{"compound": "Hf3Zr3NiSb2", "space_group": "#189", "method": "PET-OMat-S (machine-learned potential)", "isotropic shear modulus μ (Hill approximation) [GPa]": 57.57, "Young's modulus (Voigt–Reuss–Hill average) [GPa]": 148.5, "elastic stiffness coefficient c11 [GPa]": 196.3, "elastic stiffness coefficient c12 [GPa]": 74.47, "elastic stiffness coefficient c13 [GPa]": 92.47, "elastic stiffness coefficient c33 [GPa]": 150.2}
{"compound": "HRhS2", "space_group": "Pmn21", "method": "r2SCAN+D3(BJ)", "formation energy from the elements [eV/atom]": -0.5}
{"compound": "Sc2Sb2Se3Te3", "space_group": "#6", "method": "DFT (PBEsol)", "remark": "doubtful: the cells may differ in a second way, such as a distortion that only some of them made, so their differences needn't come from the stated change", "computed minimum direct band gap [eV]": 0.472}
{"compound": "NiSi", "space_group": "Pmmn", "system": "+2.25% shear strain between [001] and [010]", "method": "r2SCAN meta-GGA", "R(589 nm) [%]": 52.09, "refractive index at 589 nm": 3.325, "imaginary part of the refractive index at 589 nm": 3.009, "refractive index at 193 nm": 1.908, "imaginary part of the refractive index at 193 nm": 2.663, "measured": "NiSi (Pnma): refractive index 5.343 (at 12398 nm, polycrystalline film)"}
{"compound": "PbS", "space_group": "P63mc", "method": "DFT-LDA", "computed E_g [eV]": 0.2, "measured": "PbS (cubic, Fm-3m): band gap 0.41 eV (298 K)"}
{"compound": "C16H4Br4N4", "space_group": "P-1", "method": "rVV10", "remark": "without LO-TO splitting", "ω_max(Γ) [1/cm]": 3108}
{"compound": "NbMo2Se4Te2", "space_group": "#187", "method": "SCAN+rVV10", "formation energy from the elements [eV/atom]": -0.6}
{"compound": "MnFe2CoNi", "space_group": "#42", "system": "+2% [010] uniaxial strain", "method": "vdW-DF2", "computed E_g [eV]": 0.0}
{"compound": "CuNi2IO6", "space_group": "#146", "method": "DFT (PBEsol)", "remark": "doubtful: the cells may be in different spin or electronic states, so their differences needn't come from the stated change", "net magnetic moment μ [μB per atom]": 0.2}
{"compound": "Sr3MoO6", "space_group": "#12", "system": "-1.5% [010] uniaxial strain", "method": "HSE06 hybrid DFT", "average volume per atom [Å³/atom]": 15}
{"compound": "VPt2S3Se3", "space_group": "Cm", "method": "rev-vdW-DF2", "mass density [g/cm3]": 7.351, "mean nearest-neighbour distance [Å]": 2.416, "a-axis lattice constant [Å]": 12.21, "unit-cell edge length b [Å]": 3.573, "lattice parameter c [Å]": 8.253, "β (conventional cell) [degrees]": 103.9}
{"compound": "YSi2", "space_group": "P6/mmm", "system": "+1.12% shear strain between [1-100] and [11-20]", "method": "r2SCAN meta-GGA", "remark": "doubtful: the k-mesh, or the interpolation on it, may be too coarse", "E(ε) − E(0) [meV/atom]": -0.324, "tangential stress [GPa]": -0.414}